First-principles data

| crystal | space group | case | functional | remark | CBM effective mass [m0] |
|---|---|---|---|---|---|
| Zr3TiSe8 | I-42m | - | PBE | doubtful: the gap is so narrow that the bands may be inverted | 0.29 |
| SnSi5C6 | #5 | at a pressure of 5 GPa | LDA | - | 0.29 |
| Mg2CdO3 | C2/m | -0.75% biaxial strain in the (100) plane | PBEsol | - | 0.26 |
| NbVO5 | #8 | [010], [100] shear strain component = +2.25% | r²SCAN | - | 1.48 |
| Ba2TiZrO6 | #123 | uniaxial strain ∥ [100]: +1% | PBEsol+U | - | 0.63 |
| ScAlO3 | R-3c | at 10 GPa | r²SCAN | - | 2.23 |
| Li2BiNbO6 | #148 | - | PBE | - | 0.96 |
| InScGaAlO6 | R3 | - | AM05 | - | 0.34 |